DFT results

Task: estimate the r2SCAN result for C on O's site next to Si on Ga's site in beta-Ga2O3 (C2/m) (in its lowest form at each charge) (remark: the supercell may bias an open shell's anisotropy; not checked against measurements).
Answer: algebraically smallest eigenvalue of P_ij, the elastic dipole tensor, in the 0 charge state (positive if the crystal expands) -4.7 eV, middle principal value of the elastic dipole tensor P_ij at q = 0 (positive = expands the crystal) 0.3 eV and highest principal component of the elastic dipole tensor, P_max (charge state 0, positive for expansion of the host) 3.6 eV

Task: estimate the harmonic transition-state theory on RPBE//rev-vdW-DF2 result for SiHI3(a) → SiHI2(a) + I(a) on CoSi(100)-Co/Si (remark: an adsorbate has partly split; the barrier may be too low, as DFT didn't follow the whole path; it probably has a faster way to split).
Answer: decadic logarithm of the forward rate coefficient in s⁻¹ at 200 °C 10.4, decadic logarithm of the forward rate coefficient in s⁻¹ at 300 °C 10.8 and decadic logarithm of the forward rate coefficient in s⁻¹ at 400 °C 11.0

Task: estimate the r2SCAN on r2SCAN+rVV10 geometries result for an N atom (in C2H6N; bonded to 2 C, and to Al of the surface) of the adsorbed product of the step Hf(NMe2)4 → Hf(NMe2)3* + NMe2* on bare Al(111) surface (surface coverage 0.91 nm⁻²) (remark: the product may have lower forms).
Answer: ground-state partial charge on N from Bader analysis -1.50 e, Bader charge of N with the core hole (hole charge included) -1.31 e and Bader electrons gained by the adsorbate upon core-hole creation (overestimates the charge transfer) 0.45

Task: estimate the transition-state theory on rev-vdW-DF2//r2SCAN+rVV10 result for the reaction O-H* + MoO2Cl2 → O-MoO2Cl* + HCl at a full inhibitor layer of butylphosphonic acid (bound by BuPO3H2 + OH* → PC4H10O3* + H2O; 3.4 per nm²) on amorphous TiO2 with 4.1 OH per nm² (1.46 nm² cell, gas at 10 Pa) (remark: not checked against measurements; a higher saddle may lie on the way; an unconfirmed saddle; one patch of a glass that a learned potential made; the separated products may be too high; with estimated vibrations).
Answer: log10 of net reaction events per site per second at 250 °C, disregarding competing reactions -24.3, log10 of net reaction events per site per second at 400 °C, disregarding competing reactions -19.0 and log10 of net reaction events per site per second at 550 °C, disregarding competing reactions -15.7